Calculated properties

r2SCAN+U shifted to the HSE06 gap run on BaMn₂Si₂O₇ (space group C2/c) finished: onset of direct absorption at 1 per μm = 5.18 eV, calculated onset above band gap = 1.06 eV, onset of direct absorption at 10 per μm = 6.51 eV, direct absorption at 589 nm = 0.00 per μm, efficiency of an ideal solar cell 0.5 μm thick by direct absorption = 0.0 %
r2SCAN shifted to the HSE06 gap run on LaGdO3 (space group Pnma) finished: onset of direct absorption at 1 per μm = 6.19 eV, calculated onset above band gap = 0.06 eV, onset of direct absorption at 10 per μm = 6.32 eV, direct absorption at 589 nm = 0.00 per μm, efficiency of an ideal solar cell 0.5 μm thick by direct absorption = 0.0 %
r2SCAN+U+rVV10 shifted to the HSE06 gap run on KMgCoCl₅ (space group C2/c) finished: onset of direct absorption at 1 per μm = 4.81 eV, calculated onset above band gap = 0.00 eV, onset of direct absorption at 10 per μm = 4.87 eV, direct absorption at 589 nm = 0.00 per μm, efficiency of an ideal solar cell 0.5 μm thick by direct absorption = 0.0 %
r2SCAN+U shifted to the HSE06 gap run on TlTi₂F₇ (space group Cmmm) finished: onset of direct absorption at 1 per μm = 3.37 eV, calculated onset above band gap = 0.21 eV, onset of direct absorption at 10 per μm = 5.38 eV, direct absorption at 589 nm = 0.00 per μm, efficiency of an ideal solar cell 0.5 μm thick by direct absorption = 0.7 %
r2SCAN shifted to the HSE06 gap run on Li₂O₂ (space group R3m) finished: onset of direct absorption at 1 per μm = 4.20 eV, calculated onset above band gap = 0.03 eV, onset of direct absorption at 10 per μm = 6.34 eV, direct absorption at 589 nm = 0.00 per μm, efficiency of an ideal solar cell 0.5 μm thick by direct absorption = 0.0 %
r2SCAN shifted to the HSE06 gap run on MgS (space group R3m) finished: onset of direct absorption at 1 per μm = 4.56 eV, calculated onset above band gap = 0.03 eV, onset of direct absorption at 10 per μm = 5.47 eV, direct absorption at 589 nm = 0.00 per μm, efficiency of an ideal solar cell 0.5 μm thick by direct absorption = 0.0 %
r2SCAN shifted to the HSE06 gap run on olivine Mg₂SiO₄ finished: onset of direct absorption at 1 per μm = 7.20 eV, calculated onset above band gap = 0.51 eV, onset of direct absorption at 10 per μm = 7.85 eV, direct absorption at 589 nm = 0.00 per μm, efficiency of an ideal solar cell 0.5 μm thick by direct absorption = 0.0 %
r2SCAN+rVV10 shifted to the HSE06 gap run on Nd₂MoTe₃O₁₂ (space group Pnma) (remark: 4f levels left out) finished: onset of direct absorption at 1 per μm = 4.49 eV, calculated onset above band gap = 0.31 eV, onset of direct absorption at 10 per μm = 4.73 eV, direct absorption at 589 nm = 0.00 per μm, efficiency of an ideal solar cell 0.5 μm thick by direct absorption = 0.0 %